Calculated properties

Formula & Space group & System & Theory & Result \\
\hline
Ni$_{4}$InSn$_{6}$ & I-42m & (001) face, 9.4 Å slab & DFT (r2SCAN) & work function 4.5 eV \\
BaClBr & Pnma & neutral bromine vacancy, 24 atoms/cell & DFT-LDA & calculated widest gap near the Fermi level 3.805 eV; calculated gap between filled and empty levels 0.000 eV \\
ZrTi2V2N5 & I4/mmm & (001) surface, 10.6 Å film & TM & work function 3.0 eV \\
Cs$_{2}$NiBr$_{5}$ & I4mm & - & HISS & largest spin moment on one atom 1.273 μB \\
As$_{2}$S$_{3}$ & Pnma & germanium incorporated on the arsenic sublattice (5-fold site), with 6.25% germanium & r²SCAN+D3(BJ)-ATM & net spin moment of the cell 1 μB; largest spin moment on one atom 0.186 μB \\
TiMoSi & P-62m & - & DFT (r2SCAN) & lattice constant a 6.903 Å; lattice constant c 3.270 Å; density 6.345 g/cm³; mean distance to the nearest neighbour 2.556 Å; shortest distance between two atoms 2.452 Å \\
anatase TiO2 & I41/amd & Bi substituting for Ti, 1 in 10 & DFT (PBEsol) & substitution energy 7.7 eV \\
Ga$_{5}$AlP$_{4}$As$_{2}$ & Pm & antimony incorporated on the phosphorus sublattice (site 1 of 4), on 1 of 8 sublattice sites & DFT (r2SCAN) & lattice constant a 6.841 Å; lattice constant b 3.949 Å; lattice constant c 9.661 Å; mean distance from the doped site to its 4 nearest neighbours 2.557 Å; change in volume per atom 3.114 % \\